{"formula": "tetragonal Ta2CrB2", "sg": "P4/mbm", "xc": "r2SCAN + SOC", "remark": "The undoped crystal's own electrons and holes change the coefficient by 10 μV/K or more up to 10²¹ per cm³ at 300 K, up to 10²¹ at 600 K and up to 10²¹ at 900 K, and the second set's often at heavier doping and lower temperature too. Those values hang on the overlap, and on giving electrons and holes the same relaxation time. r2SCAN can close a real gap", "Seebeck coefficient S (undoped, DOS scattering, 300 K) [μV K⁻¹]": -30, "Seebeck coefficient S (undoped, DOS scattering, 600 K) [μV K⁻¹]": -46, "Seebeck coefficient S (undoped, DOS scattering, 900 K) [μV K⁻¹]": -41}